Computed values

[SCAN+rVV10] rhombohedral KNbO3, -3% biaxial strain in the (11-20) plane (remark: doubtful): directionally averaged hole effective mass (harmonic mean) = 1.472 m0
[r2SCAN] orthorhombic VCu2 (space group Immm): formation enthalpy = 0.13 eV atom⁻¹